Calculated properties

At the r2SCAN+rVV10 level, BaSbS₂F (P2₁, #4) shows a net magnetic moment μ of 0.00 Bohr magnetons per atom.
According to r²SCAN, RbGeBr₃ (rubidium germanium tribromide) (R3c, #161) has a ΔH_f of -1.18 eV per atom.
According to r2SCAN+rVV10, LiCuCO3 (Cmcm) has a crystal density of 3.36 g/cm^3, a formation energy with respect to competing phases of 32 meV/atom and a cohesive energy of 5.16 eV per atom.
According to HSE06, HgTh2N2Se2 (P42/nmc) has a net magnetic moment μ of 0.00 Bohr magnetons per atom.
At the r2SCAN+rVV10 level, Tl2HgSnTe4 (I-42m) shows a net magnetic moment μ of 0.00 Bohr magnetons per atom.
At the Boltzmann equation in PET-MAD, on a structure that the potential relaxed and DFT didn't level, TaON (tantalum oxide nitride) (Pca2₁, #29) (temperature: 300) shows a mean phonon thermal conductivity κ_ph at room temperature from the Peierls-Boltzmann equation with a learned interatomic potential of 9.54 W/mK, a κ_L along the highest-κ_L direction (BTE, MLIP, 300 K) of 11.96 W/mK, a smallest eigenvalue of κ_lat (ML potential, phonon BTE, T = 300 K) of 7.63 W/mK, a κ_L anisotropy (max/min) at room temperature from the phonon BTE with an ML potential of 1.57, a direction-averaged LTC in the isotopically pure limit at room temperature (MLP-based phonon BTE) of 9.55 W/mK and an average phonon linewidth as a percentage of frequency at room temperature from a BTE calculation with a machine learning potential (MLP) of 1.9 %.
At the PBEsol level, MgIn₂Te₃ (Immm, #71) (wavelength: 1064, thickness: 10) shows a b* color value (+ yellow, − blue) of 4, a chroma of 6, a flat-surface absorptance averaged over the solar spectrum of 51 %, a daylight transmittance at a film thickness of 10 nm of 26 %, a hyperbolic window width ΔE of 0.23 eV and an absolute reflectance anisotropy between polarizations at 1064 nm of 65 points.
According to r2SCAN+rVV10, BaCdSnAs2 (Cmc21) has a ΔH_f of -0.65 eV per atom.
According to r2SCAN+rVV10, Sr(N₃)Cl (P2₁/m, #11) (remark: without LO-TO splitting) has a top zone-centre optical mode of 2162 cm⁻¹.
According to HSE06, BaPb₂HfO₆ (R3, #146) has a theoretical smallest direct band-gap energy E_g,dir of 3.63 eV, a crystal density of 9.22 g/cm^3 and a formation energy with respect to competing phases of 51 meV/atom.
At the r²SCAN level, LuBO₃ (lutetium orthoborate) (R3, #146) shows a ΔH_f of -3.26 eV per atom.
According to r2SCAN+rVV10, MgWO₄ (magnesium wolframate) (C2/m, #12) has a ΔH_f of -2.65 eV per atom. In experiments on MgWO4 (P2/c), the formation enthalpy is -1515.1 kJ/mol (298 K).
According to r²SCAN, Fe₂B₃ (P6₃/mmc, #194) has a crystal density of 6.19 g/cm^3, a formation energy with respect to competing phases of 172 meV/atom, a cohesive energy of 5.62 eV per atom and an electronic density of states at the Fermi level N(E_F) of 0.35 per eV per atom.
At the r2SCAN+D4 level, TiGeTe₄ (Cmc2₁, #36) shows a ΔH_f of -0.43 eV per atom.
At the r²SCAN level, Na₂Nb₂(P₂O₇)₃ (P6₃/m, #176) shows an optical dielectric constant of 2.85, a lowest zone-center optical phonon frequency of 65 cm⁻¹ and a highest phonon frequency at Γ with the non-analytical term correction of 1331 cm⁻¹.
At the r2SCAN+rVV10 level, zinc metasilicate ilmenite shows a lowest zone-center optical phonon frequency of 152 cm⁻¹ and a highest phonon frequency at Γ with the non-analytical term correction of 923 cm⁻¹.
At the r2SCAN, for the best-conducting or the mean polarisation level, AuZnAl (F4̄3m, #216) shows an energy of the lowest-lying plasmon mode for the most conducting or the mean polarization of 3.03 eV.
At the evGW0 level, KIO3 (Pna21) shows a theoretical band-gap energy of 5.73 eV. In the lab, KIO3 (P1) shows an optical gap of 4.02 eV (single crystal, 298 K, optical absorption edge).
According to r²SCAN, PdAu2Al6 (Immm) has a crystal density of 6.86 g/cm^3, a formation energy with respect to competing phases of 4 meV/atom, a cohesive energy of 4.15 eV per atom and an electronic density of states at the Fermi level N(E_F) of 0.31 per eV per atom.
According to r2SCAN+rVV10, Ca2Ga2O2Se3 (P-3m1) has an electron density-of-states effective mass of 0.25 m0, an electron effective mass in the lightest direction of 0.15 m0, a maximum directional electron effective mass of 0.93 m0, a vertical energy gap from the conduction band edge to the next band up of 0.58 eV, a density of states effective mass of holes m_dh of 2.77 m0 and a smallest principal effective mass of holes of 0.81 m0.
According to linear response in PBEsol, La₃Lu (Pm3̄m, #221) has an electron-phonon coupling parameter λ_el-ph of 0.95.
According to r2SCAN+rVV10, CaCu₂Al₃ (P6/mmm, #191) has a cell volume per atom of 16.8 Å³/atom.
According to QSGW, YAgS₂ (P3̄m1, #164) has a theoretical band-gap energy of 3.01 eV.
According to HSE06, Li₂TiWO₆ (R3, #146) has a theoretical smallest direct band-gap energy E_g,dir of 4.54 eV and a theoretical SOC-corrected band gap of 4.38 eV.